{"compound": "bare a-InGaZnO4", "system": "surface Zn atom (bonded to 3 O, and to N of the adsorbate; 1.5 Å below the adsorbate-free surface's top heavy atom) beside intact adsorbed Hf(NMe2)4, adsorption density 0.86 nm⁻²", "method": "r2SCAN+rVV10", "remark": "one small patch, and a learned potential made the glass; partly dissociated, with a bond stretched by over 18%", "shortest bond length Zn-O [Å]": 1.96, "longest bond length Zn-O [Å]": 2.02, "bond length Zn-N (to the adsorbate) [Å]": 2.05}